With r2SCAN meta-GGA, we obtain for InAlPSb (P21/m) (+1% biaxial strain in the (001) plane) a volume of 23.3 Å³ per atom.